Simulation summary

At the WC level, CaNiO2 (P4/mmm) shows a mean atomic volume of 11.2 Å³ per atom.
According to r2SCAN meta-GGA, Hf2Nb3Te4 (Cm) has a mean atomic volume of 23.1 Å³ per atom.
According to r2SCAN meta-GGA, Pd6SbTe2 (I4mm) (at 2.5 GPa) has a mean atomic volume of 18.7 Å³ per atom.
At the r2SCAN+D3(BJ) level, Te3As4 (R-3m) shows a mean atomic volume of 25.8 Å³ per atom.